First-principles data

At the the RPA on the spins' coupling (on r2SCAN+U's orbitals) level, SnVO4 in No. 109 (remark: too small to rank the orders) shows an E_AFM − EFM (RPA) of 0.0 meV per magnetic atom. At the the RPA on the spins' coupling (on r2SCAN+U's orbitals) level, CoAl2O4 spinel shows an E_AFM − EFM (RPA) of -8 meV per magnetic atom. At the the RPA on the spins' coupling (on r2SCAN+U's orbitals) level, BaEr2NiO5 in No. 71 shows an E_AFM − EFM (RPA) of -59 meV per magnetic atom and a RPA superexchange coupling across one anion of -29.4 meV. At the the RPA on the spins' coupling (on r2SCAN+U's orbitals) level, Co2Sc2O3Se2 in No. 71 shows an E_AFM − EFM (RPA) of -50 meV per magnetic atom. At the the RPA on the spins' coupling (on r2SCAN+U's orbitals) level, Li4Al3Cr3Sb2O16 in No. 8 shows an E_AFM − EFM (RPA) of -18 meV per magnetic atom. At the the RPA on the spins' coupling (on r2SCAN+U's orbitals) level, Ba2FeO3Br in No. 129 shows an E_AFM − EFM (RPA) of -132 meV per magnetic atom and a RPA superexchange coupling across one anion of -33.1 meV. At the the RPA on the spins' coupling (on r2SCAN+U's orbitals) level, SmCrO3 in No. 62 shows an E_AFM − EFM (RPA) of -41 meV per magnetic atom and a RPA superexchange coupling across one anion of -6.8 meV. According to the RPA on the spins' coupling (on r2SCAN+U's orbitals), SrCuF4 in I4/mcm (remark: too small to rank the orders) has an E_AFM − EFM (RPA) of 0.0 meV per magnetic atom. According to the RPA on the spins' coupling (on r2SCAN+U's orbitals), AgSnF6 in No. 2 (remark: too small to rank the orders) has an E_AFM − EFM (RPA) of 0.0 meV per magnetic atom. At the the RPA on the spins' coupling (on r2SCAN+U's orbitals) level, spinel CoFe2O4 in No. 227 shows an E_AFM − EFM (RPA) of -86 meV per magnetic atom and a RPA superexchange coupling across one anion of -10.7 meV. At the the RPA on the spins' coupling (on r2SCAN+U's orbitals) level, LiV4O5F7 in P1 (remark: too small to rank the orders) shows an E_AFM − EFM (RPA) of -2 meV per magnetic atom. At the the RPA on the spins' coupling (on r2SCAN+U's orbitals) level, CoSeO3·H2O in No. 14 shows an E_AFM − EFM (RPA) of -7 meV per magnetic atom and a RPA superexchange coupling across one anion of -1.7 meV. At the the RPA on the spins' coupling (on r2SCAN+U's orbitals) level, Li2CrO3 in No. 15 (remark: too small to rank the orders) shows an E_AFM − EFM (RPA) of -2 meV per magnetic atom. According to the RPA on the spins' coupling (on r2SCAN+U's orbitals), Dy2NiMnO6 double perovskite has an E_AFM − EFM (RPA) of 6 meV per magnetic atom and a RPA superexchange coupling across one anion of 3.0 meV. According to the RPA on the spins' coupling (on r2SCAN+U's orbitals), Ni2V4O9 in Cc has an E_AFM − EFM (RPA) of -26 meV per magnetic atom. According to RPA, on the try's structure, KO2 in No. 15 (remark: too small to rank the orders) has an E_AFM − EFM (RPA) of -1 meV per magnetic atom.